Computed values

NbWMoCr (No. 216) was studied in r²SCAN, where its net magnetic moment μ equals 0.0 μB per atom.
Within r²SCAN, ZrV<sub>4</sub>Ru<sub>5</sub> (No. 123) is found to have a net magnetic moment μ of 0.0 μB per atom.
Ti<sub>2</sub>Fe<sub>3</sub>Al (No. 123) was studied in r²SCAN, where its net magnetic moment μ equals 0.0 μB per atom.
V4AlSn (P4/mmm) was studied in r²SCAN, where its net magnetic moment μ equals 0.0 μB per atom.
Yb2RhRuO6 (C2/m) was studied in r²SCAN, where its net magnetic moment μ equals 0.3 μB per atom.
Within r2SCAN+rVV10, the rubidium strontium uranium selenide Rb₃Sr₂USe₆ (C2/m, monoclinic) is found to have a net magnetic moment μ of 0.0 μB per atom.
MgCoZn<sub>11</sub> (No. 12) was studied in r²SCAN, where its net magnetic moment μ equals 0.0 μB per atom.
Within r2SCAN+U+rVV10, Mn<sub>2</sub>AtCl<sub>3</sub> (No. 164) is found to have a net magnetic moment μ of 0.0 μB per atom.
FeNi<sub>5</sub> (No. 38) was studied in r²SCAN, where its net magnetic moment μ equals 1.1 μB per atom.
Tl2PuBr2Cl4 (C2/m) was studied in r2SCAN+rVV10, where its net magnetic moment μ equals 0.4 μB per atom.
NiPdNpO6 (P-31c) was studied in r2SCAN+U, where its net magnetic moment μ equals 0.3 μB per atom.
Ga<sub>2</sub>GeV<sub>12</sub>S<sub>24</sub> (No. 44) was studied in r²SCAN, where its net magnetic moment μ equals 0.3 μB per atom.
Within r²SCAN, Mo<sub>2</sub>Ni<sub>3</sub>Pt<sub>3</sub> (No. 71) is found to have a net magnetic moment μ of 0.1 μB per atom.
Within r2SCAN+rVV10, PdClF<sub>3</sub> (No. 1) is found to have a net magnetic moment μ of 0.0 μB per atom.
Within r²SCAN, Ti<sub>12</sub>Zn<sub>3</sub>Sn (No. 47) is found to have a net magnetic moment μ of 0.0 μB per atom.
La12ScMg3 (P4/mmm) was studied in r²SCAN, where its net magnetic moment μ equals 0.0 μB per atom.
Within r2SCAN+U, SrCaCu(PO4)2 (P-1) is found to have a net magnetic moment μ of 0.0 μB per atom.
CoIr<sub>5</sub> (No. 12) was studied in r²SCAN, where its net magnetic moment μ equals 0.0 μB per atom.
Ag<sub>3</sub>ZrCl<sub>2</sub>F<sub>6</sub> (No. 12) was studied in r²SCAN, where its net magnetic moment μ equals 0.1 μB per atom.
Within r2SCAN+U, Cs<sub>4</sub>CaMn<sub>3</sub>F<sub>12</sub> (No. 229) is found to have a net magnetic moment μ of 0.0 μB per atom.
Ta<sub>3</sub>VMn<sub>2</sub> (No. 123) was studied in r²SCAN, where its net magnetic moment μ equals 0.0 μB per atom.
Within r²SCAN, NaMnP (No. 129) is found to have a net magnetic moment μ of 0.0 μB per atom.
CoIr2 (C2/m) was studied in r²SCAN, where its net magnetic moment μ equals 0.0 μB per atom.
La<sub>6</sub>FeNi<sub>2</sub> (No. 14) was studied in r²SCAN, where its net magnetic moment μ equals 0.0 μB per atom.